## MgCaS2 (Cmcm)
SG4 results
remark: doubtful
hole effective mass (harmonic mean over directions): 0.496 mₑ

## Ga3PdSc4 (Pmm2), neutral vacancy on the gallium sublattice (V_Ga) (site 3 of 3), simulation box of 32 atoms
HSE06 hybrid DFT results
density of states within about 0.4 eV of the Fermi energy: 0.552 states/eV per atom

## Sn2Pt2NbSc (Pmn2_1), neutral tin on the platinum site (Sn_Pt) (next to 1 Nb, 3 Sc and 4 Sn), 24-atom cell, μi = μi(pure element)
r2SCAN meta-GGA results
formation enthalpy: 5.72 eV

## BiPd7Te2 (I4/mmm)
MS-PBEl results
density of states within about 0.2 eV of the Fermi energy: 0.485 states/eV per atom